At the r²SCAN+rVV10 level, Ba4SiBr4 in C2/m shows a nearest neighbours (Ba–Si) of 3.12 Å and a nearest neighbours (Ba–Br) of 3.25 Å. At the DFT (r2SCAN) level, CoNi₆Al in P4/mmm shows a nearest neighbours (Co–Ni) of 2.47 Å, a nearest neighbours (Ni–Al) of 2.47 Å and a nearest neighbours (Ni–Ni) of 2.47 Å. At the DFT (r2SCAN) level, La₃CoGa₅ in P6̄2m shows a nearest neighbours (Co–Ga) of 2.75 Å, a nearest neighbours (Ga–Ga) of 2.79 Å and a nearest neighbours (La–Co) of 2.80 Å. At the DFT (r2SCAN) level, Hf₂IrN₂ in I4/mmm shows a nearest neighbours (Ir–N) of 2.11 Å and a nearest neighbours (Hf–N) of 2.22 Å.